Simulation summary

Compound; Symmetry; System; Method; Remark; Result
Co5Hf; F-43m, no. 216; neutral Hf-site vacancy, 24-atom simulation cell, Co-rich chemical potentials; HSE06; doubtful: it includes the strain energy of another functional's geometry; formation energy E_f 0.9 eV
AlBiO3; -; thin (001)-oriented layer, ~10 Å thick, indexed on the ordered crystal's axes; HISS+SOC; -; valence band maximum below the vacuum level 7.0 eV
Ca2GeIr2Si; P4mm, no. 99; -; r2SCAN; -; D(E) averaged from about 0.4 eV below to about 0.4 eV above E_F 0.449 states/eV per atom
Ga2Mg4Sr; Cmmm, no. 65; (100) slab, t_film = 4.5 Å; PBEsol; -; γ_surf 0.8 J/m²
HgPbSr; Cmc21, no. 36; Ta-for-Sr substitution, sublattice concentration 1/8; r2SCAN; -; D(E) averaged from about 0.4 eV below to about 0.4 eV above E_F 0.370 states/eV per atom
argyrodite ClLi6O5P; -; neutral Li-site vacancy, 52 atoms/cell; GW (G0W0 from r2SCAN); -; "computed widest band gap in the vicinity of the Fermi level 5.184 eV; computed ε(lowest unoccupied) − ε(highest occupied) 3.134 eV"
Au4Cu3In; C2/m; neutral Au-on-In antisite, 32-atom cell, from the pure elements; SevenNet-0 (machine-learned potential); doubtful: it relaxed to a cell whose proportions differ from the given one's by over 8%; formation energy E_f 0.2 eV
AgSc4Zn5; P4/mmm, no. 123; -; r2SCAN+SOC; doubtful: it includes the strain energy of another functional's geometry; ΔH_f -0.3 eV atom⁻¹
BrLuS; Pmmn, no. 59; P-for-S substitution, sublattice concentration 1/8; rVV10; -; "net spin magnetisation per cell 1 Bohr magnetons; largest local spin magnetic moment μ_spin 0.500 Bohr magnetons"
haydeeite (Cl2Cu3H6MgO6); -; -; PBE0-1/3; doubtful; computed widest band gap in the vicinity of the Fermi level 6.102 eV
Ge11Sn; Pm, no. 6; Sb-for-Ge substitution (site 1 of 11), sublattice concentration 1/44; r2SCAN; doubtful; substitution energy 0.7 eV
FePd9Sn2; P4/mmm, no. 123; -; r2SCAN; -; "unit-cell edge length a 3.968 Å; c-axis lattice parameter 11.80 Å"
Cd5Hg3S4Se4; R3m; neutral Se interstitial, 48-atom cell; PBEsol; -; computed ε(lowest unoccupied) − ε(highest occupied) 0.171 eV
YIrSn; Pnma; Cu substituting for Ir, 1 in 8; r2SCAN; -; "unit-cell edge length a 7.079 Å; b lattice parameter 4.531 Å; c-axis lattice parameter 7.950 Å; ⟨d_NN⟩ (dopant site, 9-fold coordination) 2.962 Å; change in average atomic volume 0.226 %"
Ba2O5RbTa; Immm, no. 71; (100) slab, t_film = 4.0 Å; PBEsol; -; γ_surf 0.4 J/m²
As2CrLa; R-3m, no. 166; (11-20) slab, t_film = 4.0 Å; WC; -; "D(E) averaged from about 0.2 eV below to about 0.2 eV above E_F 0.525 states/eV per atom; spin polarization near the Fermi level 99.77 %; largest local spin magnetic moment μ_spin 3.356 Bohr magnetons"